{"formula": "rutile germanium(IV) oxide", "sg": "P4_2/mnm", "case": "complex formed by arsenic substituting for germanium and an interstitial hydrogen atom, in the q = 0 charge state", "xc": "r²SCAN", "Bader partial charge q on one germanium atom lying 2.7 Å from the defect center [e]": 2.58, "Bader partial charge q on one germanium atom lying 2.8 Å from the defect center [e]": 2.57, "average Bader charge of 2 O atoms 2.8 Å from the defect center [e]": -1.28, "Bader partial charge q on one oxygen atom lying 3.1 Å from the defect center [e]": -1.25, "Bader partial charge q on one oxygen atom lying 3.4 Å from the defect center [e]": -1.30, "Bader partial charge q on one germanium atom lying 3.8 Å from the defect center [e]": 2.59}
{"formula": "Ge(100)-(2×1):H with H–Ge–Ge–H dimers", "case": "surface Ge atom (bonded to H and 3 Ge; level with the surface's top heavy atom; one of 8 alike)", "xc": "r2SCAN on r2SCAN+rVV10 geometries", "initial-state Bader charge of Ge (no core hole) [e]": 0.30, "Bader charge on Ge in the core-hole state, including the charge of the hole [e]": 0.00}
{"formula": "Si0.5Ge0.5(100)-2×1 with 1 ML of H (one on every dimer atom)", "case": "surface Ge atom (bonded to H and 2 Ge, and to Ge of the adsorbate; level with the adsorbate-free surface's top heavy atom) beside reacted GeCl4 (split into Cl3Ge (on Ge) and Cl (on Si)), surface coverage 0.82 nm⁻²", "xc": "r2SCAN on r2SCAN+rVV10 geometries", "remark": "one random arrangement of the alloy; other products may be lower", "initial-state Bader charge of Ge (no core hole) [e]": 0.33, "Bader charge on Ge in the core-hole state, including the charge of the hole [e]": 0.06}
{"formula": "an extra Ge atom in amorphous Al2O3", "case": "charge +1, mean over cells' lowest sites", "xc": "r²SCAN", "remark": "a learned potential made the glass", "Bader charge of Ge [e]": 0.69, "total magnetisation [Bohr magnetons]": 1}